First-principles data

Bi2 Ca1 Rh1 (space group P4/nmm), cadmium at the bismuth position (8-fold site), 1 in 16; DFT-r2SCAN; lattice parameter a: 4.544 Å; unit-cell edge length c: 9.896 Å; average distance from the dopant site to its 8 nearest neighbors: 3.317 Å; ΔV/V (per-atom volumes): -1.108 %
Ag1 Au2 Cu1 In1 (space group R3m), (11-20) surface plane, 8.9 Å film; optPBE-vdW (remark: doubtful); DOS near EF (about ±0.2 eV): 0.350 states/eV per atom
Ba1 Ru2 Sb2 (space group Fmmm); PET-OMAD-S (machine-learned potential); V/N: 23.5 A^3/atom
Al5 Cu3 Ir2 (space group C2/m), silver at the copper position (10-fold site), 1 in 12; mBEEF; DOS near EF (about ±0.4 eV): 0.312 states/eV per atom
Co1 Mg3 Zn5 (space group P-62m); r2SCAN-L; DOS near EF (about ±0.4 eV): 0.507 states/eV per atom
B1 Br3 Cl2 Sc4 (space group P-1), selenium at the bromine position (site 1 of 2), 1 in 9; DFT-PBEsol; energy of substitution: 0.30 eV
Ga1 In1 Se2 (space group Pmma), cadmium at the indium position, 1 in 8; r2SCAN+D3(BJ); energy of substitution: 0.86 eV
atokite (Pd3Sn), ruthenium at the tin position, 1 in 8; PET-OMat-S+D3(BJ) (machine-learned potential); energy of substitution: 3.48 eV
Pd1 Ta1 (space group P4/nmm), cadmium at the tantalum position, 1 in 16; r2SCAN+SOC; DOS near EF (about ±0.4 eV): 0.480 states/eV per atom
As5 La1 (space group P21/m), neutral missing lanthanum atom, 36-atom cell, As-rich; DFT-r2SCAN; formation enthalpy: 1.43 eV
Mg1 O6 Ta2 (space group P42/mnm), phosphorus at the oxygen position (site 2 of 2), 1 in 24; DFT-r2SCAN; total spin moment ms of the cell: 1 Bohr magnetons; maximum local spin moment: 0.469 Bohr magnetons
Co2 Ni1 Ru1 (space group P-6m2), iron at the ruthenium position, 1 in 9; N12 (remark: doubtful); total spin moment ms of the cell: 32.16 Bohr magnetons
MgVI4, sheet; DFT-HSE06; calculated largest eigenvalue gap in the neighborhood of the Fermi level: 3.538 eV; calculated energy separation between the highest filled and lowest empty states: 3.538 eV; maximum local spin moment: 2.823 Bohr magnetons
Al1 Co1 Pt2 (space group P4/mmm), cadmium at the aluminum position, 1 in 8; PBEsol+DMFT; largest persistent d-electron local moment in the paramagnet: 1.835 Bohr magnetons; largest instantaneous d-shell magnetic moment: 1.966 Bohr magnetons
Al3 Pt2 (space group P-3m1); vdW-DF-C09; DOS near EF (about ±0.4 eV): 0.185 states/eV per atom
C2 N2 Nb1 Ta3 (space group P-6m2); PET-OMat-S (machine-learned potential); V/N: 11.3 A^3/atom
Al5 Ru6 Ti1 (space group C2/m), cadmium at the aluminum position (site 1 of 3), 1 in 15; vdW-DF2 (remark: doubtful: it includes the strain energy of another functional's geometry); energy of substitution: 3.24 eV
Ba1 Cu1 P3 Si2 (space group P21/m), lead at the silicon position, 1 in 8; N12 (remark: doubtful: it includes the strain energy of another functional's geometry); energy of substitution: 2.07 eV
Co3 Mo2 Rh3 (space group Pm); DFT-HSE06; calculated band gap Eg: 0.00 eV
Ag1 In1 Sn1 (space group F-43m); DFT-PBEsol; lowest q = 0 optical phonon frequency ν_opt (minus sign if imaginary): 103.0 cm⁻¹
Cu1 Y3 Zn2 (space group P4/mmm), (110) surface plane, 9.8 Å film; DFT-r2SCAN; E_surf: 1.14 J/m2
FeSeO3F (space group P21/c), neutral Se vacancy, 48-atom cell; SOGGA11-X (remark: not the ground state; doubtful); calculated largest eigenvalue gap in the neighborhood of the Fermi level: 2.831 eV
Ti2HfNb2C5 (space group R3m); DFT-r2SCAN; DOS near EF (about ±0.4 eV): 0.255 states/eV per atom
K2 Se5 (space group C2/m), (110) surface plane, 12.3 Å film; TM; calculated minimum direct band gap: 1.431 eV
Mo3 Re2 S10 (space group Cm); r2SCAN+D3(BJ); average spacing between adjacent layers: 6.123 Å
Al1 Ga2 N3 (space group P3m1), carbon at the nitrogen position (site 2 of 6), 16.7% C; DFT-HSE06; calculated energy separation between the highest filled and lowest empty states: 0.000 eV
D022 VAl3 (space group I4/mmm), beryllium at the aluminum position (site 2 of 2), 1 in 27; DFT-r2SCAN; lattice parameter a: 3.724 Å; unit-cell edge length c: 8.242 Å; average distance from the dopant site to its 12 nearest neighbors: 2.687 Å; ΔV/V (per-atom volumes): -1.085 %
Al3 Ga1 In1 N5 (space group Imm2), neutral missing aluminum atom (site 2 of 3), 50-atom cell; DD-PBE0; calculated largest eigenvalue gap in the neighborhood of the Fermi level: 1.635 eV; calculated energy separation between the highest filled and lowest empty states: 1.635 eV; total spin moment ms of the cell: 3 Bohr magnetons; maximum local spin moment: 0.556 Bohr magnetons
Ag1 Cu1 In1 Pd2 (space group R3m), (11-20) surface plane, 7.2 Å film; DFT-PBEsol; vacuum work function: 4.41 eV
Mo1 Ni5 Pt6 (space group Immm); EAM (force field); Voigt–Reuss–Hill shear modulus: 52.28 GPa; E_VRH: 144.8 GPa; polycrystalline Poisson's ratio ν (Hill average): 0.385; longitudinal sound velocity vl (polycrystalline): 4.115 km/s; polycrystalline transverse sound velocity: 1.782 km/s; θD^el: 254.1 K
Al2 Ca3 Ga4 (space group C2/m), (010) surface plane, 4.4 Å film; DFT-r2SCAN; E_surf: 0.96 J/m2
Ag3 Au12 Zn1 (space group P4/mmm); DFT-PBEsol; DOS near EF (about ±0.4 eV): 0.288 states/eV per atom